Cs₂NaAlF₆ (Fm3̄m, cubic), substitutional sulfur impurity at the fluorine site, substituted fraction x = 1/24 | DFT-r2SCAN | total spin magnetic moment of the cell 1 μ_B | largest local spin magnetic moment μ_spin 0.638 μ_B
zirconium triselenide (P2₁/m, monoclinic), substitutional chromium impurity at the selenium site (site 1 of 3), substituted fraction x = 1/24 | DFT (LDA) (remark: doubtful: the moment doesn't fit the electron count, so bands are partly filled on this k-mesh) | total spin magnetic moment of the cell 4.499 μ_B | largest local spin magnetic moment μ_spin 3.713 μ_B
tetragonal yttrium niobate (I4₁/a, tetragonal), substitutional tellurium impurity at the niobium site, substituted fraction x = 1/10 | DFT-PBEsol | total spin magnetic moment of the cell 1 μ_B | largest local spin magnetic moment μ_spin 0.158 μ_B
Sc₅IrZn₄ (P4/mmm, tetragonal), substitutional manganese impurity at the scandium site (site 1 of 3), substituted fraction x = 1/20 | DFT-PBEsol (remark: doubtful) | total spin magnetic moment of the cell 3.243 μ_B
LiBaP (P6₃/mmc, hexagonal), neutral interstitial fluorine, 24-atom supercell | DD-RSH-CAM (remark: doubtful) | total spin magnetic moment of the cell 0.250 μ_B | largest local spin magnetic moment μ_spin 0.095 μ_B
chalcopyrite silver indium diselenide, substitutional scandium impurity at the silver site, substituted fraction x = 1/10 | vdW-DF2 (remark: doubtful) | total spin magnetic moment of the cell 0.293 μ_B | largest local spin magnetic moment μ_spin 0.092 μ_B
Cu₂CrS₄, neutral copper vacancy in a sheet, 28-atom supercell | DFT-PBEsol (remark: doubtful) | total spin magnetic moment of the cell 0.498 μ_B | largest local spin magnetic moment μ_spin 0.054 μ_B
KTlI₂ (R3̄m, rhombohedral), substitutional cadmium impurity at the thallium site, substituted fraction x = 1/7 | DFT-PBEsol | total spin magnetic moment of the cell 1 μ_B | largest local spin magnetic moment μ_spin 0.472 μ_B